Sr₈TlIn₂ (C2/m); r²SCAN; Tl magnetic moment -0.15 Bohr magnetons; In magnetic moment -0.05 Bohr magnetons
C₁₂H₉GdN₂O₈ (Cc); r2SCAN+rVV10; Gd magnetic moment 6.88 Bohr magnetons
Cs2KPuBr6 (Fm-3m); r2SCAN+U; Pu magnetic moment 4.79 Bohr magnetons
CoRuP (Pnma); r²SCAN; Co magnetic moment 1.03 Bohr magnetons; Ru magnetic moment 0.66 Bohr magnetons